First-principles data

At the rev-vdW-DF2 level, Al(N(CH3)2)(dmap) adsorbed on Al-terminated NiAl(100) (dmap: 1-dimethylamino-2-propoxide) shows a shortest bond from adsorbate Al to surface Al of 2.60 Å, a nearest surface Al distance from adsorbate O of 1.90 Å, a nearest surface Al distance from adsorbate N of 2.06 Å, a maximum C-C bond length within the adsorbate of 1.53 Å, an intramolecular Al–O bond length of the adsorbed species of 1.91 Å and an intramolecular C–O bond length of the adsorbed species of 1.45 Å.